## N3 Nb1 Ta2 (space group P-62m), niobium-site antimony (Sb_Nb), 1 out of 6
DFT (PBEsol) results
ΔE_sub: 6.65 eV

## C4 Si2 Ta1 W1 (space group P3m1), carbon-site phosphorus (P_C) (next to 3 Si and 1 Ta), 1 out of 16
r2SCAN+rVV10 results
remark: doubtful: it includes the strain energy of another functional's geometry
ΔE_sub: -0.36 eV

## C (carbon) (space group Fmmm), substitutional nitrogen atom (N_C), 1 out of 48
r2SCAN+rVV10 results
remark: doubtful: the cells may differ in a second way, such as a distortion that only some of them made, so their differences needn't come from the stated change
ΔE_sub: 0.70 eV

## Ge1 Pd1 Pt1 (space group P1), germanium-site silicon (Si_Ge) (site 1 of 3), 1 out of 9
PET-OMAD-S (machine-learned potential) results
ΔE_sub: -0.67 eV

## Al1 In2 P3 (space group P3m1), phosphorus-site arsenic (As_P) (next to 4 In), 1 out of 12
DFT (PBE) results
ΔE_sub: 0.12 eV

## Nb1 S2 Se2 W1 (space group P3m1), sulfur-site phosphorus (P_S) (next to 3 Nb), 1 out of 8
PBE+D3(BJ) results
ΔE_sub: 1.96 eV

## Mg2 N4 Si1 Sn1 (space group C2), silicon-site gallium (Ga_Si), 1 out of 4
MACE-MPA-0+D3(BJ) (machine-learned potential) results
ΔE_sub: 3.33 eV

## Li2Sn5 (space group P4/mbm), Ga substituting for Li, 1 in 8
DFT (PBEsol) results
remark: doubtful
ΔE_sub: 1.05 eV

## CuInSe2 (space group P-4m2), Pb substituting for In, 1 in 8
DFT (PBE) results
ΔE_sub: 0.92 eV

## Al2Cu (space group P-3m1), B substituting for Al, 1 in 18
DFT (PBE) results
ΔE_sub: 2.20 eV

## scheelite-type calcium selenate, oxygen-site fluorine (F_O), 1 out of 16
DFT (r2SCAN) results
ΔE_sub: -0.66 eV

## LaCuOS (lanthanum copper oxysulfide) (space group P4/nmm), sulfur-site arsenic (As_S), 1 out of 8
SevenNet-0 (machine-learned potential) results
ΔE_sub: 1.29 eV